First-principles data

compound; space group; system; measured; theory; remark; heat of formation [eV per atom]
WTiS₃Se; P3m1; -; -; PBE+D3(BJ); -; -1.01
LiSbF₂Br₂; P4mm; -; -; PBE+D3(BJ); -; -1.72
PbRu2NbO6; P4/mmm; -; -; DFT (PBEsol); -; -0.90
K₄PtPdF₁₂; R3̄m; -; -; SCAN; doubtful: it includes the strain energy of another functional's geometry; -2.37
ZnSc2Se2Te2; C2; -; -; DFT (PBE); -; -0.99
Pb₂Mg₂S₃Se; P3m1; -; -; rev-vdW-DF2; doubtful: it includes the strain energy of another functional's geometry; -0.89
Mn2GaAl2Si; P4mm; -; -; DFT (PBE); -; -0.24
Na₈Cu₃V₂O₁₀; Cm; -; -; PBE+U; -; -1.60
GeSb₂Te₄; R3m; -; GeSb2Te4 (phase not stated): formation enthalpy = -92 kJ/mol, or -0.136 eV/atom; PET-OMat-S (machine-learned potential); doubtful: it includes the strain energy of another functional's geometry; -0.10
MoSSe; P3m1; -; -; DFT (LDA); doubtful: it includes the strain energy of another functional's geometry; -0.90
CaMn₄O₈; R3̄m; -; -; DFT (PBEsol); -; -2.01
LaScGe; I4/mmm; -; -; DFT (r2SCAN); doubtful: it includes the strain energy of another functional's geometry; -0.81
PtCuAl₃; P3̄m1; -; -; DFT (PBE); -; -0.62
NbMoPt₂; Pmm2; -; -; MACE-MPA-0 (machine-learned potential); -; -0.48
RuPt3Ni4Si8; Pm; -; -; PET-OMat-S (machine-learned potential); -; -0.55
NbIr₆Ge₆; P6/mmm; -; -; DFT (r2SCAN); doubtful: it includes the strain energy of another functional's geometry; -0.10
ZrSSe; P6̄m2; -; -; vdW-DF-cx; doubtful: it includes the strain energy of another functional's geometry; -1.36
Al₂GaNSb₂; P3m1; -; -; DFT (PBE); doubtful: the cell isn't fully relaxed; 0.09
SnNbGe₂; P4̄m2; -; -; DFT (LDA); doubtful: it includes the strain energy of another functional's geometry; 0.58
ScInAlN₃; C2/m; -; -; SevenNet-l3i5 (machine-learned potential); -; -0.83
Hg3Sb; Pm-3m; -; -; PET-OMat-S (machine-learned potential); -; 0.19
Ga₄TeSe₂S; P3m1; P3m1 order with 12% unlike pairs; -; PBE+D3(BJ); -; -0.51
Cd₄SeTe₃; P3m1; -; -; DFT (PBE); doubtful: it includes the strain energy of another functional's geometry; -0.48
Ag₂PdSn; Pm; -; -; SevenNet-l3i5 (machine-learned potential); -; -0.20